Computed values

compound  symmetry  case  theory  remark  result  experiment
CuInTe$_2$  Pmn2$_1$  -  HSE06 hybrid DFT  -  computed largest gap near E$_F$ 0.307 eV; computed gap between the highest occupied and lowest unoccupied levels 0.307 eV  CuInTe2 (chalcopyrite, I-42d): band gap 0.95 eV (298 K)
chalcopyrite AgGaSe2  I-42d  -  DFT-LDA  -  computed largest gap near E$_F$ 0.258 eV; computed gap between the highest occupied and lowest unoccupied levels 0.258 eV  band gap 1.83 eV (direct)
In$_2$PSb  P1  neutral V$_\text{Sb}$ center (site 1 of 2), 36-atom host supercell  r2SCAN meta-GGA  -  computed largest gap near E$_F$ 0.428 eV  -
CaWO4  I41/a  Ba substituting for Ca, 25% Ba  r2SCAN meta-GGA  -  computed largest gap near E$_F$ 4.729 eV; computed gap between the highest occupied and lowest unoccupied levels 4.729 eV  -
Zn$_2$GaNO$_2$  Cmc2$_1$  Ge$_\text{Ga}$ center, site fraction 1/6  r²SCAN+rVV10  -  computed largest gap near E$_F$ 1.461 eV; computed gap between the highest occupied and lowest unoccupied levels 0.000 eV  -
Sc$_6$IrO$_{12}$  R$\bar{3}$  -  HSE06 hybrid DFT  -  computed largest gap near E$_F$ 2.784 eV; computed gap between the highest occupied and lowest unoccupied levels 2.065 eV  -
ZrTi$_2$SnS$_8$  P3m1  As$_\text{S}$ center (site 2 of 8), site fraction 1/24  HSE06+D3(BJ)  doubtful  computed largest gap near E$_F$ 0.443 eV  -
LaCoPoO$_6$  P312  -  MS-PBEl  -  computed largest gap near E$_F$ 1.347 eV; computed gap between the highest occupied and lowest unoccupied levels 1.347 eV  -
Ga5Al3As8  P-4m2  Sn substituting for Ga (site 2 of 2), 1 in 20  DFT-LDA  -  computed largest gap near E$_F$ 0.675 eV; computed gap between the highest occupied and lowest unoccupied levels 0.000 eV  -
CsAgCdTe$_2$  I$\bar{4}$m2  Al$_\text{Cd}$ center, site fraction 1/5  HSE06 hybrid DFT  -  computed largest gap near E$_F$ 1.674 eV; computed gap between the highest occupied and lowest unoccupied levels 0.000 eV  -
HgZnC$_4$N$_4$S$_4$  P1  neutral V$_\text{N}$ center, 28-atom host supercell  HISS  doubtful  computed largest gap near E$_F$ 1.766 eV  -
K2SnTeO6  R3  -  DSH  -  computed largest gap near E$_F$ 6.428 eV; computed gap between the highest occupied and lowest unoccupied levels 6.428 eV  -
stannite-type Cu$_2$ZnSnS$_4$  -  -  HISS+SOC  -  computed largest gap near E$_F$ 1.653 eV; computed gap between the highest occupied and lowest unoccupied levels 1.653 eV  -
NaAuPbTe$_2$  P$\bar{1}$  Sr$_\text{Pb}$ center, site fraction 1/6  DD-PBE0  -  computed largest gap near E$_F$ 1.671 eV; computed gap between the highest occupied and lowest unoccupied levels 1.671 eV  -
LiFeC$_2$O$_6$  R$\bar{3}$  S$_\text{O}$ center, site fraction 1/24  HSE06 hybrid DFT  not the ground state  computed largest gap near E$_F$ 2.301 eV; computed gap between the highest occupied and lowest unoccupied levels 2.301 eV; total spin magnetic moment of the cell 20 μB; largest on-site spin moment 4.220 μB  -
CdHg3Zn4S8  P3m1  neutral S vacancy (site 6 of 8), 48-atom cell  DFT (PBEsol)  -  computed largest gap near E$_F$ 0.461 eV; computed gap between the highest occupied and lowest unoccupied levels 0.461 eV  -
Mg2ZrO4  I41/amd  Se substituting for O, 1 in 16  HSE06 hybrid DFT  -  computed largest gap near E$_F$ 4.020 eV; computed gap between the highest occupied and lowest unoccupied levels 4.020 eV  -
MgSiO$_3$ post-perovskite  -  -  BEEF-vdW  -  computed largest gap near E$_F$ 5.375 eV; computed gap between the highest occupied and lowest unoccupied levels 5.375 eV  MgSiO3 (enstatite, Pbca): band gap 8.8 eV (300 K, normal-incidence specular reflectance)
Mg2Pb5Se7  P-1  -  HSE06 hybrid DFT  -  computed largest gap near E$_F$ 1.034 eV; computed gap between the highest occupied and lowest unoccupied levels 1.034 eV  -
Ga$_7$P$_2$As$_5$  Cm  neutral As$_\text{P}$ center (site 2 of 2), 28-atom host supercell  M08-HX  -  computed largest gap near E$_F$ 3.832 eV; computed gap between the highest occupied and lowest unoccupied levels 3.832 eV  -
K$_3$BiAs$_6$Se$_{12}$  P$\bar{3}$  neutral K$_\text{i}$ center, 44-atom host supercell  HSE06 hybrid DFT  -  computed largest gap near E$_F$ 1.938 eV; computed gap between the highest occupied and lowest unoccupied levels 0.000 eV  -
Pb$_2$O$_3$  R$\bar{3}$  Sb$_\text{Pb}$ center (6-fold site), site fraction 1/16  r2SCAN meta-GGA  doubtful: it relaxed to a cell whose proportions differ from the given one's by over 8%  computed largest gap near E$_F$ 1.846 eV; computed gap between the highest occupied and lowest unoccupied levels 0.000 eV  -
Al$_7$P$_2$As$_5$  I$\bar{4}$m2  Zn$_\text{Al}$ center (site 2 of 4), site fraction 1/14  r2SCAN meta-GGA  -  computed largest gap near E$_F$ 1.536 eV; computed gap between the highest occupied and lowest unoccupied levels 0.000 eV  -
MgHg3Zn2S6  Cm  Sb substituting for Zn (site 1 of 2), 1 in 6  HSE06 hybrid DFT  -  computed largest gap near E$_F$ 1.526 eV; computed gap between the highest occupied and lowest unoccupied levels 0.000 eV  -
MgCd$_2$SeTe$_2$  C2  neutral Li$_\text{i}$ center, 24-atom host supercell  HSE06 hybrid DFT  -  computed largest gap near E$_F$ 1.077 eV; computed gap between the highest occupied and lowest unoccupied levels 0.000 eV  -
Na$_3$TeH  P6$_3$/mmc  Sb$_\text{Te}$ center, site fraction 1/6  DFT (PBEsol)  -  computed largest gap near E$_F$ 1.916 eV; computed gap between the highest occupied and lowest unoccupied levels 0.000 eV  -
CdZn$_2$Te$_3$  Cm  -  DFT (PBEsol)  -  computed largest gap near E$_F$ 0.954 eV; computed gap between the highest occupied and lowest unoccupied levels 0.954 eV  -
MgZnSSe  Cm  Al substituting for Zn (site 1 of 3), 1 in 9  HSE06 hybrid DFT  -  computed largest gap near E$_F$ 3.071 eV; computed gap between the highest occupied and lowest unoccupied levels 0.000 eV  -
delafossite LaCuO$_2$  -  -  HSE12  -  computed largest gap near E$_F$ 4.244 eV; computed gap between the highest occupied and lowest unoccupied levels 4.244 eV  -
InGa3Al3Sb7  P1  neutral Al vacancy (site 3 of 3), 28-atom cell  r2SCAN meta-GGA  -  computed largest gap near E$_F$ 0.298 eV; computed gap between the highest occupied and lowest unoccupied levels 0.000 eV  -
BaSr$_3$O$_4$  Cmmm  Y$_\text{Ba}$ center, site fraction 1/4  r²SCAN+SOC  -  computed largest gap near E$_F$ 3.267 eV; computed gap between the highest occupied and lowest unoccupied levels 0.000 eV  -
rock-salt GaN  Fm-3m  Al substituting for Ga, 6.25% Al  evGW@r²SCAN  -  computed largest gap near E$_F$ 2.089 eV; computed gap between the highest occupied and lowest unoccupied levels 2.089 eV  undoped GaN (phase not stated): band gap 3.4 eV (direct, approximate)